First-principles data

According to LAK on r²SCAN geometries, an In atom (neighbours O at 2.03, 2.10, 2.13, 2.24 and 2.25 Å; nearest metal Ga at 3.04 Å; 2.37 Å from the defect) at an O vacancy (charge +1; the missing O was bonded to 3 In and 1 Zn; nearest metals Zn at 1.8 Å, In at 2.2 Å, In at 2.4 Å, In at 2.5 Å and Zn at 3.0 Å) in amorphous InGaZnO4 (remark: not checked against measurements; a learned potential made the glass; the isotropic part lacks core polarization; this form is never the stable one in HSE06) has a ¹¹⁵In Fermi contact hyperfine coupling of 69.0 MHz, a ¹¹⁵In hyperfine interaction along the principal axis of weakest coupling of 62.0 MHz, a middle eigenvalue of the In-115 hyperfine matrix (ordered by magnitude) of 64.0 MHz and a strongest principal hyperfine coupling to the indium-115 nucleus of 81.0 MHz.